First-principles data

At the r2SCAN level, monoclinic Pd4Fe2SeS3 [Cm] (NSP calculation) shows a density of 8.06 g/cm³, a cohesive energy of 3.96 eV/atom and a states at Fermi level of 0.467 per eV per atom.

At the r2SCAN+rVV10 level, tetragonal Mn2HTeBr [I4mm] shows a formation energy of -0.48 eV/atom.

At the r2SCAN level, tetragonal FeF4 [I41/amd] shows a net magnetic moment of 0.00 μB/atom.

According to r2SCAN+U, Ti2Ge2O5 [P21] (remark: the magnetic order is undecided) has a largest atomic moment of 0.63 μB, a magnetisation of 0.03 T, a size of the spin polarisation at Fermi level of 4 % and a lead of parallel spins over the best other order of -1 meV per magnetic atom.

According to r2SCAN+rVV10, hexagonal BaSb2 [P6/mmm] has a calculated band gap of 0.00 eV.

At the r2SCAN+U level, monoclinic V2NiCl6 [C2/m] shows a calculated least direct gap of 1.50 eV.

According to DD-r2SCANH with spin-orbit coupling, orthorhombic TlKBr4 [Pnma] has a calculated band gap of 3.95 eV.

At the r2SCAN level, tetragonal Al2Co3Mn [P4/mmm] shows a bulk modulus of 184 GPa.

At the r2SCAN level, the (2 1 1) surface of cubic perovskite NaSbO3 shows a surface energy of 1.22 J/m2.

According to r2SCAN, hexagonal Mo3AlO6 [P-62m] has a density of 6.35 g/cm³, an energy above competing phases of 368 meV/atom, a cohesive energy of 5.64 eV/atom and a states at Fermi level of 0.26 per eV per atom.

According to r2SCAN+rVV10, rhombohedral Cd17Br32 [R-3] has a density of 5.56 g/cm³, an energy above competing phases of 110 meV/atom and a cohesive energy of 2.35 eV/atom.

At the r2SCAN level, ZnGa2S4 [R3m] shows a density of 3.89 g/cm³, an energy above competing phases of 152 meV/atom and a cohesive energy of 3.45 eV/atom. When ZnGa2S4 (phase not stated) is measured, the density is 3.8 g/cm³ (structure assignment uncertain).